With LAK on r²SCAN geometries, we obtain for an In atom (neighbours O at 2.13, 2.16, 2.20, 2.25 and 2.39 Å; nearest metal Ga at 3.00 Å; 2.0 Å from the defect) with the most spin in its sphere at an O vacancy (charge +1; the missing O was bonded to 1 In and 2 Ga; nearest metals In at 2.0 Å, Ga at 2.0 Å, Ga at 3.1 Å, Ga at 3.1 Å and Ga at 3.5 Å) in amorphous In-Ga oxide (In:Ga = 1:5) (remark: not checked against measurements; a learned potential made the glass; the isotropic part lacks core polarization; this form is never the stable one in HSE06) an a_iso(¹¹⁵In) of 2885 MHz, a smallest-magnitude principal value of the ¹¹⁵In hyperfine tensor of 2822 MHz, a middle eigenvalue of the In-115 hyperfine matrix (ordered by magnitude) of 2826 MHz and an A_max(¹¹⁵In) (hyperfine principal value of largest magnitude) of 3008 MHz.
With rev-vdW-DF2 on r²SCAN+rVV10 geometries, we obtain for one lead atom on a free-standing graphene sheet with a four-atom vacancy (a carbon atom and its three bonded neighbours removed) (remark: the same calculation in r2SCAN+rVV10 missed its lab check) an E_ads at the most favorable site, referenced to the isolated atom, positive for binding of 2.06 eV, a penetration transition-state energy vs. free atom of 0.50 eV, a most favourable site energy, adatom on the perfect sheet taken as zero of -1.59 eV and an energy relative to an adatom on the pristine sheet at the transition state for passing through of 0.97 eV.